First-principles data

We ran DFT-PBEsol on Hf2ZrCN2 [#5] (Imm2 atomic arrangement) (remark: doubtful: it includes the strain energy of another functional's geometry) and found that its energy relative to the C2 order is 0.448 meV/atom. We ran DFT-PBEsol on HfGeO4 (hafnium germanate) [#109] and found that its hole mass (harmonic mean over directions) is 1.730 m_e. We ran PBE+D3(BJ) on V2WMoS8 [#187] (biaxial ε_∥ = -2%, (0001) plane) and found that its volume is 16.3 Å³/atom. When HgZnS2 [#156] (biaxial ε_∥ = +2%, (11-20) plane) is calculated with DFT-PBEsol (remark: doubtful: the gap is so narrow that the bands may be inverted), the hole mass (harmonic mean over directions) is 0.119 m_e. We ran DFT-PBEsol on Fe3Co2Ni [#123] ([100], [001] shear strain component = +1.8%) and found that its magnetic moment is 2.04 μB/atom. When CuAlW2O8 [#15] is calculated with DFT-PBE (remark: doubtful), the mean electronic relative permittivity is 9.015 and the long-wavelength refractive index (mean over directions) is 3.002. When Au2In2SeS3 [C2] is calculated with DFT-PBEsol (remark: without LO-TO splitting), the highest zone-center phonon is 338 cm-1. When ZnInAlO4 [Imma] is calculated with DFT-PBEsol, the elastic Debye temperature is 547.7 K.